At the DD-PBE0 on HSE06 geometries level, Mn_{Ga}-F_{i} in wurtzite gallium nitride [No. 186] (charge 0, spin 3/2, about Cs symmetry, nucleus: Mn with 1 F at 1.82 Å and 4 N at 1.92 to 2.02 Å, part of the defect and with the most spin) (remark: not checked against measurements; the sign means little, as η is near 1) shows a ⁵⁵Mn quadrupole coupling constant CQ of -48.7 MHz.